Crystal; Symmetry; Case; Method; Local magnetic moment on the solute atom [μB]; Defect-induced change in total magnetic moment [μB]
hcp cobalt; P63/mmc, hexagonal; Zr_Co; GGA-PBEsol; -0.3; -4.8
fcc nickel; -; Al_Ni–V_Ni pair, most stable configuration on the diffusion path; RPBE; -0.1; -2.9